First-principles data

zinc replacing aluminum at a Σ5 (310)[001] symmetrical tilt boundary in CsCl-structured NiAl (solute coverage 1.29 atoms/nm²) was studied in PBEsol (remark: not checked against measurements), where its ΔE_seg, most stable site, referenced to the like site in bulk NiAl (negative for binding) equals -0.31 eV.